Calculated properties

We ran harmonic transition-state theory on optB88-vdW//rev-vdW-DF2 on the reaction AlH(CH3)2* → Al(CH3)2* + H* on Al-terminated θ-CuAl2(001) precovered with 2.2 acac per nm² (1.83 nm² cell, acac: acetylacetonate) (remark: the same calculation in rev-vdW-DF2 missed its lab check on clean surfaces' barriers; the layer has a lower arrangement that the search missed; the surface itself rearranges; counts from the reactant's rearranged layer) and found that its common logarithm of the reaction probability per surface collision from the gas phase at 300 °C, layer blocking not included is 0.0.